{"formula": "Cd2Ag3Au4", "sg": "No. 12", "xc": "DFT-HSE06", "heat of formation [eV per atom]": -0.14}
{"formula": "Zn7BeTe8", "sg": "No. 38", "xc": "DFT-PBEsol", "heat of formation [eV per atom]": -0.39}
{"formula": "CaAgGa4", "sg": "C2/m", "xc": "DFT-HSE06", "remark": "doubtful: it includes the strain energy of another functional's geometry", "heat of formation [eV per atom]": -0.24}
{"formula": "SnNbY", "sg": "No. 129", "xc": "rev-vdW-DF2", "remark": "doubtful: it includes the strain energy of another functional's geometry", "heat of formation [eV per atom]": -0.39}
{"formula": "Mn6MoTi5", "sg": "No. 71", "xc": "DFT (LDA)", "remark": "doubtful: it includes the strain energy of another functional's geometry", "heat of formation [eV per atom]": -0.27}
{"formula": "VCrMnSi", "sg": "F-43m", "xc": "r2SCAN-L", "remark": "doubtful: it includes the strain energy of another functional's geometry", "heat of formation [eV per atom]": -0.38}
{"formula": "Ni7Fe5Mn2", "sg": "No. 123", "xc": "optB88-vdW", "remark": "doubtful: it includes the strain energy of another functional's geometry", "heat of formation [eV per atom]": -0.02}
{"formula": "tungsten diboride", "sg": "No. 166", "xc": "r2SCAN+SOC", "remark": "doubtful: it includes the strain energy of another functional's geometry", "heat of formation [eV per atom]": -0.32}
{"formula": "Ti3SiO8", "sg": "No. 156", "xc": "SevenNet-l3i5+D3(BJ) (machine-learned potential)", "heat of formation [eV per atom]": -2.87}
{"formula": "Nb3S4", "sg": "No. 164", "case": "2D sheet, layer number N = 1", "xc": "MACE-MPA-0 (machine-learned potential)", "remark": "doubtful: it includes the strain energy of another functional's geometry", "heat of formation [eV per atom]": -1.05}
{"formula": "BeCd4Se5", "sg": "I-4", "xc": "WC", "remark": "doubtful: it includes the strain energy of another functional's geometry", "heat of formation [eV per atom]": -0.60}
{"formula": "PdCo5", "sg": "No. 164", "xc": "DFT-HSE06", "remark": "doubtful: it includes the strain energy of another functional's geometry", "heat of formation [eV per atom]": -0.10}
{"formula": "W2VGe3Si3", "sg": "No. 107", "xc": "WC", "remark": "doubtful: it includes the strain energy of another functional's geometry", "heat of formation [eV per atom]": -0.22}
{"formula": "D019 Ti3Sn", "sg": "P63/mmc", "xc": "r2SCAN+SOC", "heat of formation [eV per atom]": -0.33}
{"formula": "MnFeCo2As2", "sg": "Pmc21", "xc": "DFT-PBEsol", "heat of formation [eV per atom]": -0.26}
{"formula": "silver gallium disulfide", "sg": "No. 31", "experimental value": "AgGaS2 (I-42d): formation enthalpy = -0.7846 eV/atom (298 K, EMF)", "xc": "r2SCAN+D3(BJ)", "remark": "doubtful: it includes the strain energy of another functional's geometry", "heat of formation [eV per atom]": -0.56}